Calculated properties

Boltzmann equation in PET-MAD, on a structure that the potential relaxed and DFT didn't predicts that IrSbAs [P21/c] (temperature: 300) has an average lattice thermal conductivity at 300 K from the Boltzmann transport equation with a machine-learned potential of 20.14 W/m-K, a MLIP-BTE lattice thermal conductivity κL in the best-conducting direction at 300 K of 21.55 W/m-K, a min. principal κL (300 K, BTE, MLIP) of 18.52 W/m-K, a max/min LTC anisotropy at 300 K (MLIP-BTE) of 1.16, an average lattice thermal conductivity without isotope scattering at 300 K from the Boltzmann transport equation with a machine-learned interatomic potential of 20.30 W/m-K and a mean ratio of phonon linewidth to phonon frequency at 300 K from the Boltzmann equation with MLIP force constants of 0.3 %.
Boltzmann equation in PET-OMAD, on a structure that the potential relaxed and DFT didn't predicts that trigonal ScAuMgS3 [No. 156] (temperature: 300) has an average lattice thermal conductivity at 300 K from the Boltzmann transport equation with a machine-learned potential of 2.86 W/m-K, a MLIP-BTE lattice thermal conductivity κL in the best-conducting direction at 300 K of 3.57 W/m-K, a min. principal κL (300 K, BTE, MLIP) of 1.43 W/m-K, a max/min LTC anisotropy at 300 K (MLIP-BTE) of 2.50, an average lattice thermal conductivity without isotope scattering at 300 K from the Boltzmann transport equation with a machine-learned interatomic potential of 2.88 W/m-K and a mean ratio of phonon linewidth to phonon frequency at 300 K from the Boltzmann equation with MLIP force constants of 2.9 %.